crystal	symmetry	case	functional	result
SrAg2S2	P-3m1, no. 164	-	DFT-r2SCAN	net magnetic moment 0.00 μB/atom
NbNiAl	Amm2	(311) surface	DFT-r2SCAN	surface energy 2.38 J/m2
ZrWTc2	Fm-3m, no. 225	-	DFT-r2SCAN	bulk modulus 251 GPa
Ag2CdSiTe3Se	Cm, no. 8	-	r²SCAN+rVV10	formation energy -0.23 eV/atom
rock salt calcium sulfide	-	-	r²SCAN+rVV10	shear modulus 44 GPa; Young's modulus 108 GPa
Ti2V2C3	R-3m, no. 166	-	DFT-PBEsol	formation energy -0.74 eV/atom
Sc4P3Te	R-3m	-	DFT-r2SCAN	shear modulus 64 GPa; Young's modulus 156 GPa
GdBi3Fe4O12(010) surface	Pm, no. 6	-	r²SCAN+U	ionization energy 5.17 eV